uncovered cubic TaN(100) in a distorted form, reaction MoCl5 → MoCl4* + Cl* at a full inhibitor layer of bis(dimethylamino)dimethylsilane (bound by SiMe2(NMe2)2 → SiC4H12N* + C2H6N*; 1.3 per nm²), surface cell area 1.54 nm², p = 10 Pa; transition-state theory on rev-vdW-DF2//r2SCAN+rVV10 (remark: not checked against measurements; its electronic state is in doubt; the ideal slab's distortion is peculiar to this cell; with estimated vibrations); Arrhenius Ea of the reaction from the adsorbed state at 400 °C 1.35 eV; log10 k_fwd (k_fwd in s⁻¹, adsorbed reactant) at 400 °C 3.1; lg(k_rev/s⁻¹), T = 400 °C 8.0; log10(r_fwd / s⁻¹) per site at 400 °C, reverse reaction neglected 3.0
clean (110) surface of tungsten, reaction Hf(NMe2)4 → C8H23HfN4* + H* (by C-H scission; Hf(NMe2)4 = tetrakis(dimethylamido)hafnium) at a full inhibitor layer of phenylphosphonic acid (bound by PhPO3H2 → PC6H6O3* + ½ H2; 2.0 per nm²), less one molecule per cell,, surface cell area 1.48 nm², p = 10 Pa; transition-state theory on rev-vdW-DF2//r2SCAN+rVV10 (remark: not checked against measurements; with estimated vibrations); Arrhenius Ea of the reaction from the adsorbed state at 250 °C 0.28 eV; log10 k_fwd (k_fwd in s⁻¹, adsorbed reactant) at 250 °C 10.4; lg(k_rev/s⁻¹), T = 250 °C 7.0; log10 of the reaction probability at 250 °C 0.0
amorphous SiO2 film surface with an areal OH density of 4.1/nm², reaction O-H* + RuCpEt(CO)2 → O-Ru(C5H5)(CO)2* + C2H6 (RuCpEt(CO)2 = dicarbonyl(cyclopentadienyl)(ethyl)ruthenium) at a full inhibitor layer of bis(dimethylamino)dimethylsilane (bound by SiMe2(NMe2)2 + H* → SiC4H12N* + C2H7N; 2.1 per nm²), less one molecule per cell,, surface cell area 1.45 nm², p = 10 Pa; transition-state theory on optB88-vdW//r2SCAN+rVV10 (remark: not checked against measurements; one patch of a glass that a learned potential made; the reference layer relaxed to a lower form; the slab has a lower form; with estimated vibrations); Arrhenius Ea of the reaction from the adsorbed state at 250 °C 1.75 eV; log10 k_fwd (k_fwd in s⁻¹, adsorbed reactant) at 250 °C -4.0; lg(k_rev/s⁻¹), T = 250 °C -5.1; Arrhenius activation energy for desorption of the gaseous product at 250 °C 0.27 eV; log10[k_des(product) (s⁻¹)] at 250 °C 11.4; log10 of the reaction probability at 250 °C -13.2
amorphous Si3N4 with 4.3 NH2 and 4.3 NH per nm², carrying the product of N-H* + CoCp2 → N-Co(C5H5)* + CpH, reaction Co(C5H5)* + H2 → CoH(C5H5)* + H* (with that H on an atom that held the fragment), surface cell area 1.16 nm², p = 10 Pa; transition-state theory on HSE06-D3(BJ)//r2SCAN+rVV10 (remark: not checked against measurements; a bond of the adsorbed molecule is much longer than in the gas; includes a rearrangement of the surface; its edge-sharing tetrahedra may be unusually reactive; one patch of a glass that a learned potential made; the precursor's own reaction is doubtful; the reference surface relaxed to a lower form; the slab has a lower form); Arrhenius Ea of the reaction from the adsorbed state at 250 °C 0.63 eV; log10 k_fwd (k_fwd in s⁻¹, adsorbed reactant) at 250 °C 7.3; log10(r_fwd / s⁻¹) per site at 250 °C, reverse reaction neglected -1.1
pristine TiN(100), reaction MoCl5 → MoCl4* + Cl* at a full inhibitor layer of 1,2-ethanedithiol (bound by ethanedithiol → C2H5S2* + ½ H2; 3.4 per nm²), surface cell area 1.78 nm², p = 10 Pa; transition-state theory on optB88-vdW//r2SCAN+rVV10 (remark: not checked against measurements; from a constrained structure, not a true saddle; its electronic state is in doubt; other bonds change too; the adsorbed precursor is ionized, so this holds only at about one per cell; the inhibitors move aside, over an unknown barrier; the rate leaves out the wait in a deeper state, so may be far too fast; the reference layer relaxed to a lower form; the top may be a constrained point on the way into the layer; with estimated vibrations); Arrhenius Ea of the reaction from the adsorbed state at 400 °C 0.41 eV; log10 k_fwd (k_fwd in s⁻¹, adsorbed reactant) at 400 °C 8.1
amorphous HfO2 film surface with an areal OH density of 6.7/nm², reaction [C6H6N]* + LaCp3 → C5H5* + [C6H6N]La(C5H5)2 (LaCp3 = tris(cyclopentadienyl)lanthanum) at a full inhibitor layer of aniline (bound by aniline + OH* → C6H6N* + H2O; 4.2 per nm²), surface cell area 1.19 nm², p = 10 Pa; transition-state theory on ωB97M-V//r2SCAN+rVV10 (remark: not checked against measurements; from a constrained structure, not a true saddle; one patch of a glass that a learned potential made; the constraint may raise the top; with estimated vibrations); Arrhenius Ea of the reaction from the adsorbed state at 250 °C 2.33 eV; log10 k_fwd (k_fwd in s⁻¹, adsorbed reactant) at 250 °C -10.9; lg(k_rev/s⁻¹), T = 250 °C 4.0; log10 of the reaction probability at 250 °C -19.2
clean (0001) surface of ruthenium, reaction C3H7O* + H2 → iPrOH + H* at a full inhibitor layer of isopropanol (bound by iPrOH → C3H7O* + ½ H2; 3.8 per nm²), surface cell area 1.57 nm², p = 10 Pa; transition-state theory on r2SCAN+rVV10 (remark: this method missed its lab check on layers' densities and losses; a lower path may exist; the adsorbed molecule has a nearly broken bond); Arrhenius Ea of the reaction from the adsorbed state at 250 °C 0.67 eV; log10 A (s⁻¹), reaction from the adsorbed state, 250 °C 12.7; log10 k_fwd (k_fwd in s⁻¹, adsorbed reactant) at 250 °C 6.3
amorphous MoO3 with 4.1 OH per nm² (a model of molybdenum's native oxide), reaction C4H10O3P* + H2O → BuPO3H2 + OH* at a full inhibitor layer of butylphosphonic acid (bound by BuPO3H2 + OH* → PC4H10O3* + H2O; 3.4 per nm²), 1.46 nm² cell, gas at 10 Pa; transition-state theory on HSE06-D3(BJ)//r2SCAN+rVV10 (remark: r2SCAN+rVV10 missed its lab check on layers' densities and losses; from a constrained structure, not a true saddle; one patch of a glass that a learned potential made; with estimated vibrations); Arrhenius Ea of the reaction from the adsorbed state at 250 °C 1.17 eV; log10 k_fwd (k_fwd in s⁻¹, adsorbed reactant) at 250 °C 2.9; log10 of the reaction probability at 250 °C -9.6
clean (110) surface of molybdenum, reaction Mo(cht)(CO)3 → Mo(cht)(CO)2* + CO* (Mo(cht)(CO)3 = tricarbonyl(cycloheptatriene)molybdenum) at a full inhibitor layer of acetic acid (bound by AcOH → C2H3O* + O* + ½ H2; 3.9 per nm²), less one molecule per cell,, surface cell area 1.54 nm², p = 10 Pa; transition-state theory on r2SCAN+rVV10 (remark: not checked against measurements; a higher saddle may lie on the way; with estimated vibrations); Arrhenius Ea of the reaction from the adsorbed state at 250 °C 0.33 eV; log10 A (s⁻¹), reaction from the adsorbed state, 250 °C 13.1; log10 k_fwd (k_fwd in s⁻¹, adsorbed reactant) at 250 °C 9.9; lg(k_rev/s⁻¹), T = 250 °C 8.9; log10(r_fwd / s⁻¹) per site at 250 °C, reverse reaction neglected 4.1
clean (111) surface of copper, reaction Ru(tmm)(CO)3 → C7H5O3Ru* + H* (by C-H scission; Ru(tmm)(CO)3 = tricarbonyl(trimethylenemethane)ruthenium), surface cell area 0.88 nm², p = 10 Pa; transition-state theory on rev-vdW-DF2//r2SCAN+rVV10 (remark: this method missed its lab check on sticking probabilities; a lower, reacted state exists); Arrhenius Ea of the reaction from the adsorbed state at 250 °C 0.57 eV; log10 k_fwd (k_fwd in s⁻¹, adsorbed reactant) at 250 °C 8.4; lg(k_rev/s⁻¹), T = 250 °C 9.4; log10 of the reaction probability at 250 °C -8.9
amorphous Al2O3 with 7.2 OH per nm², reaction C8H11O3Si* + H2 → C8H12O3Si + H* at a full inhibitor layer of trimethoxy(phenyl)silane (bound by SiPh(OMe)3 + H* → SiC8H11O2* + CH4O; 1.8 per nm²), 1.11 nm² cell, gas at 10 Pa; transition-state theory on r2SCAN+rVV10 (remark: this method missed its lab check on layers' densities and losses; crowded by its periodic images; one patch of a glass that a learned potential made; the slab has a lower form; with estimated vibrations); Arrhenius Ea of the reaction from the adsorbed state at 250 °C 1.75 eV; log10 A (s⁻¹), reaction from the adsorbed state, 250 °C 10.6; log10 k_fwd (k_fwd in s⁻¹, adsorbed reactant) at 250 °C -6.3; log10 of the reaction probability at 250 °C -24.9
bare (001) face of TiSi2 in the C54 structure (Strukturbericht notation), reaction [C2H5O]* + MoO2Cl2 → Cl* + [C2H5O]MoO2Cl at a full inhibitor layer of ethanol (bound by EtOH → C2H5O* + H*; 5.1 per nm²), surface cell area 1.57 nm², p = 10 Pa; transition-state theory on optB88-vdW//r2SCAN+rVV10 (remark: not checked against measurements; from a constrained structure, not a true saddle; the slab has a lower form; the top may be a constrained point on the way into the layer; with estimated vibrations); Arrhenius Ea of the reaction from the adsorbed state at 400 °C 0.56 eV; log10 k_fwd (k_fwd in s⁻¹, adsorbed reactant) at 400 °C 6.2; log10 of the reaction probability at 400 °C -6.2
clean (0001) surface of cobalt, reaction Ru(tmm)(CO)3 → Ru(tmm)(CO)2* + CO* (Ru(tmm)(CO)3 = tricarbonyl(trimethylenemethane)ruthenium) at a full inhibitor layer of (dimethylamino)trimethylsilane (bound by SiMe3(NMe2) → SiC5H14N* + ½ H2; 2.0 per nm²), surface cell area 1.47 nm², p = 10 Pa; transition-state theory on rev-vdW-DF2//r2SCAN+rVV10 (remark: not checked against measurements; from a constrained structure, not a true saddle; the inhibitors move aside, over an unknown barrier; the top may be a constrained point on the way into the layer; with estimated vibrations); Arrhenius Ea of the reaction from the adsorbed state at 250 °C 0.31 eV; log10 k_fwd (k_fwd in s⁻¹, adsorbed reactant) at 250 °C 9.8; lg(k_rev/s⁻¹), T = 250 °C -3.1; log10(r_fwd / s⁻¹) per site at 250 °C, reverse reaction neglected 0.8
native cobalt oxide, modelled as wurtzite CoO(0001) with 5.7 bridging OH/nm², reaction O-H* + Ru(tmm)(CO)3 → O-Ru(CO)3(tmm·H)* (Ru(tmm)(CO)3 = tricarbonyl(trimethylenemethane)ruthenium) at a full inhibitor layer of butylphosphonic acid (bound by BuPO3H2 → PC4H10O3* + H*; 2.8 per nm²), surface cell area 1.40 nm², p = 10 Pa; transition-state theory on rev-vdW-DF2//r2SCAN+rVV10 (remark: not checked against measurements; a higher saddle may lie on the way; a surface atom is drawn up, over an unknown barrier; an unconfirmed saddle; other bonds change too; the true top may be higher; this method nearly closes the oxide's gap; with estimated vibrations); Arrhenius Ea of the reaction from the adsorbed state at 250 °C 0.77 eV; log10 k_fwd (k_fwd in s⁻¹, adsorbed reactant) at 250 °C 5.5; log10(r_fwd / s⁻¹) per site at 250 °C, reverse reaction neglected -3.9
Si(100)-(2×1), with one H on each dimer atom, carrying the product of Si-H* + Ru(C6H6)(chd) → Si-Ru(C6H6)(chd·H)*, reaction Ru(C6H6)(chd·H)* + H2 → Ru(chd·H)(H2)* + C6H6 (with the co-reactant's H-H bond parted), surface cell area 1.18 nm², p = 10 Pa; transition-state theory on r2SCAN+rVV10 (remark: not checked against measurements; a higher saddle may lie on the way; a lower path may exist; with estimated vibrations); Arrhenius Ea of the reaction from the adsorbed state at 250 °C 0.92 eV; log10 A (s⁻¹), reaction from the adsorbed state, 250 °C 11.4; log10 k_fwd (k_fwd in s⁻¹, adsorbed reactant) at 250 °C 2.6; log10 of the reaction probability at 250 °C -9.9